First-principles data

crystal	symmetry	system	method	remark	energy above its best site as an adatom on the terrace [eV]
hexagonal elemental ruthenium (Ru)	P63/mmc, hexagonal	Cu impurity on the (0001) surface, Cu adatom in a threefold fcc terrace site, one per 8.1 Å of step, with the type-B close-packed step (triangular microfacet) of the unreconstructed (01-19) vicinal face, alternating A and B steps at a mean spacing of 10.5 Å	PBEsol	not checked against measurements; on a coarse k-mesh	0.02
cubic copper (Cu)	Fm-3m, cubic	In impurity on the (111) surface, non-reconstructed (557) slab, (100)-type close-packed steps, terraces 12.4 Å across, In_ad in a terrace fcc site, line density 1/(7.6 Å) parallel to the step	PBEsol	not checked against measurements; on a coarse k-mesh	0.02